Within HISS, Ba5Bi2O2(010) in C2/m, #12 (5.5 Å film) is found to have an ionization potential (IP) of 1.96 eV. The (010) surface of BaAuSbTe3 in P21/m (4.4 Å film) was studied in HSEsol, where its ionization potential (IP) equals 4.98 eV. BeP2(001) in P4_12_12, #92 (12.7 Å film) was studied in HSEsol, where its ionization potential (IP) equals 5.93 eV. A two-dimensional structure of LuSbI6 in C2, #5 (1 layer) was studied in HISS, where its ionization potential (IP) equals 6.95 eV. ordered Hf0.5Ti0.5Se2(110) in Imma, #74 (5.2 Å film) was studied in HISS, where its ionization potential (IP) equals 6.34 eV. Within HISS, the (10-11) surface of geikielite (MgTiO3) (4.2 Å film) is found to have an ionization potential (IP) of 6.98 eV. HgSb2(110) in I4_1/amd, #141 (8.2 Å film) was studied in DFT-r2SCAN, where its ionization potential (IP) equals 4.40 eV. CaNb2O6(010) in C2/m, #12 (3.8 Å film) was studied in SG4, where its ionization potential (IP) equals 7.02 eV. FrLuS2(11-20) in P6_3/mmc, #194 (4.0 Å film) was studied in DFT-PBEsol, where its ionization potential (IP) equals 5.03 eV. A (11-20) film of Ga4BP4Sb (about 8 Å thick (on the ordered crystal's own axes), with As for the outermost P) was studied in DFT-PBEsol, where its ionization potential (IP) equals 4.75 eV. Within DFT-PBEsol, CaCO3-IIIb(010) in P-1, #2 (12.1 Å film) is found to have an ionization potential (IP) of 6.26 eV. Neutral V_Te in a sheet of ordered MoSe1.5Te0.5 (36-atom cell) was studied in DFT-PBEsol (remark: doubtful), where its ionization potential (IP) equals 5.43 eV. Within DFT-r2SCAN, CuSnBiTe3(010) in P2_1/m, #11 (8.5 Å film) is found to have an ionization potential (IP) of 4.84 eV. SrRhO6I(11-20) in P312, #149 (10.4 Å film) was studied in DFT-PBEsol, where its ionization potential (IP) equals 5.57 eV. Within DFT-r2SCAN, ZrTi2SiO8(100) in Cmmm, #65 (9.5 Å film) is found to have an ionization potential (IP) of 7.09 eV. Within HISS, a two-dimensional structure of Ga2S3 is found to have an ionization potential (IP) of 7.65 eV. A two-dimensional structure of N2SI2 in P2_1/c, #14 (1 layer) was studied in r2SCAN+D3(BJ), where its ionization potential (IP) equals 5.73 eV. Within DFT-PBEsol, CsCaSbBr6(11-20) in P312, #149 (7.3 Å film) is found to have an ionization potential (IP) of 6.65 eV. Within DFT-PBEsol, the (11-20) surface of LiBaP in P63/mmc (6.7 Å film) is found to have an ionization potential (IP) of 3.01 eV. The (100) surface of KNa2VSe4 in I-42m (7.5 Å film) was studied in BEEF-vdW, where its ionization potential (IP) equals 5.81 eV. Within TM, YWN3(001) in C2/c, #15 (11.6 Å film) is found to have an ionization potential (IP) of 5.56 eV. ordered PbSe0.5Te0.5(100) in I4_1/amd, #141 (9.4 Å film) was studied in DFT (LDA), where its ionization potential (IP) equals 4.59 eV. MgCu2GeSe4(100) in I-42m, #121 (5.7 Å film) was studied in HISS, where its ionization potential (IP) equals 6.52 eV. YH2Cl(11-20) in P6/mmm, #191 (15.2 Å film) was studied in DFT-r2SCAN, where its ionization potential (IP) equals 4.78 eV. Within TM, ordered Mg0.4Cd0.6Se0.6Te0.4(11-20) in R3m, #160 (4.4 Å film) is found to have an ionization potential (IP) of 5.85 eV. RbI3(010) in Pnma, #62 (13.1 Å film) was studied in DFT-PBEsol, where its ionization potential (IP) equals 5.79 eV. Within DFT-HSE06, the (001) surface of CaYAgS3 in P21/m (8.8 Å film) is found to have an ionization potential (IP) of 5.70 eV. Within DFT-r2SCAN, ordered Sn0.2Ge0.8Se0.8Te0.2(11-20) in R3m, #160 (8.0 Å film) is found to have an ionization potential (IP) of 5.06 eV. Within rVV10, a sheet of ZrSe2I2 in C2/m (1 layer) is found to have an ionization potential (IP) of 5.91 eV. MgY2F8(001) in C2/m, #12 (8.6 Å film) was studied in DFT-r2SCAN, where its ionization potential (IP) equals 8.27 eV. A two-dimensional structure of CdSn7O8 in Pmm2, #25 (1 layer) was studied in rVV10 (remark: doubtful), where its ionization potential (IP) equals 5.32 eV. Within N12, ScGa2N3(110) in Cmc2_1, #36 (9.7 Å film) is found to have an ionization potential (IP) of 4.56 eV.